DFT results

When thortveitite (Sc2Si2O7) (space group C2/m, monoclinic) is calculated with LDA (remark: doubtful: it includes the strain energy of another functional's geometry), the E_f is -3.50 eV per atom. When TlGaTe2 (space group Ama2) is calculated with LDA, the electron effective mass is 0.47 m_0. We ran PBEsol on Ru3RhCo3 (space group R3m, rhombohedral) and found that its a is 2.602 Å, its unit-cell edge length c is 43.79 Å, its mass density is 11.31 g/cm^3 and its average nearest-neighbor distance is 2.520 Å. We ran BEEF-vdW on La3SnN2 (space group I4/mmm, tetragonal) (pressure: 3 GPa) and found that its density of states within about 0.2 eV of the Fermi energy is 0.564 states/eV per atom. When CaTiH5 (space group Imma, orthorhombic) is calculated with HSE06 (remark: doubtful), the calculated bandgap energy is 1.39 eV. When ZrMoVN3 (space group Imm2) is calculated with HSE06 (remark: doubtful: it includes the strain energy of another functional's geometry), the E_f is -0.76 eV per atom. We ran HSE06 on In4AlN3Sb2 (space group Cm) and found that its cell volume per atom is 20.4 Å³/atom. We ran r2SCAN+D3(BJ) on CuSnZn2O4 (space group Imm2, orthorhombic) (pressure: 8 GPa) and found that its density of states within about 0.2 eV of the Fermi energy is 0.382 states/eV per atom.